r²SCAN gives the (100) surface plane of monoclinic CaPtSi (calcium platinum silicide) (P2₁/c) (Ca-terminated, with Si beneath) a surface energy γ of 0.8 J/m2.
r2SCAN+U predicts that the (10-1) surface plane of monoclinic Sr₂FeUO₆ (strontium iron uranium oxide) (P2₁/c) (O-terminated, with O beneath) has a surface energy γ of 0.9 J/m2.
r²SCAN predicts that the (111) surface of Cr3Al (Pm-3n) (ending in half a plane of Cr over Al) has a surface energy γ of 2.0 J/m2.
r²SCAN predicts that the (10-11) surface plane of rhombohedral In₆MoO₁₂ (indium molybdenum oxide) (R-3) (InO₂-terminated, with In beneath) has a surface energy γ of 1.2 J/m2.
r²SCAN predicts that the (100) surface plane of orthorhombic intermetallic LaMg₅Ir₂ (Immm) (LaMg₅Ir₂-terminated, with LaMg₅Ir₂ beneath) has a surface energy γ of 1.1 J/m2.
r²SCAN gives the (010) surface plane of orthorhombic intermetallic ZrTi (Amm2) (Zr-terminated, with Zr and 2 Ti beneath) a surface energy γ of 1.5 J/m2.
r²SCAN predicts that the (110) surface plane of fcc copper (Cu-terminated, with Cu beneath) has a surface energy γ of 1.8 J/m2. In experiments on Cu (Fm-3m), the mean surface energy is 1.725 J/m² (crystal-vapor).
r²SCAN predicts that the (10-11) surface of SrPt5 (P6/mmm) (ending in half a plane of Pt over Pt and SrPt2) has a surface energy γ of 1.8 J/m2.
r²SCAN predicts that the (201) surface plane of orthorhombic Mg₂PdO₄ (magnesium palladium oxide) (Cmmm) (O-terminated, with Mg₂PdO₂ beneath) has a surface energy γ of 1.3 J/m2.
r²SCAN gives the (001) surface of lautite (CuAsS) (Pnma) (ending in S over As) a surface energy γ of 0.6 J/m2.
r²SCAN gives the (010) surface plane of orthorhombic intermetallic CaCuIn₂ (Cmcm) (Ca-terminated, with 2 In beneath) a surface energy γ of 0.7 J/m2.
r²SCAN gives the (100) surface plane of C15 EuAl₂ (terminated by half a layer of Al, with Eu beneath) a surface energy γ of 1.1 J/m2.
r²SCAN gives the (111) surface plane of cubic intermetallic Rh₂MnGa (Fm-3m) (terminated by half a layer of Mn, with Rh beneath) a surface energy γ of 2.3 J/m2.
r²SCAN gives the (10-10) surface plane of hexagonal BaZn(CO₃)F₂ (P6₃/m) (terminated by half a layer of Ba, with O beneath) a surface energy γ of 0.8 J/m2.
r²SCAN gives the (100) surface plane of orthorhombic Y₃Cu₄Si₄ (yttrium copper silicide) (Immm) (Y₃Cu₄Si₄-terminated, with Y₃Cu₄Si₄ beneath) a surface energy γ of 1.8 J/m2.
r²SCAN predicts that the (103) surface plane of tetragonal Sc₄CSb₂ (I4/mmm) (terminated by half a layer of Sc, with Sc and Sb beneath) has a surface energy γ of 1.2 J/m2.